Formula	Case	Functional	Remark	Result
a free-standing (001) film of 6 cation layers cut from polar orthorhombic (Pca21) ZrO2	polar axis c, 1×2 cell, with 2 × (OH⁻ added on the positive face and H⁺ added on the negative face), doped with 1 Ca for Zr and 1 O vacancy per 53 Å² cell, dopants in the outermost cation layer at the polarization's negative face	r2SCAN on r2SCAN+rVV10 geometries	not checked against measurements; includes a lasting rearrangement of the host	doping energy per Ca atom, rock-salt CaO source and m-ZrO2 sink -0.823 eV per Ca
substrate-free Hf0.5Zr0.5O2 film with a thickness of 6 cation layers, cut parallel to the (001) plane of the polar Pca21 crystal	P along c, Hf/Zr alternating planes, 1×2, +P face capped with 2 OH⁻ and −P face with 2 H⁺, 1×Ca_Hf and 1×V_O per 53 Å² cell, dopants in the topmost cation layer at the H⁺-capped −P face	one-shot HSE06 on r2SCAN+rVV10 orbitals and geometries	not checked against measurements	doping energy per Ca atom, rock-salt CaO source and m-HfO2 sink -1.048 eV per Ca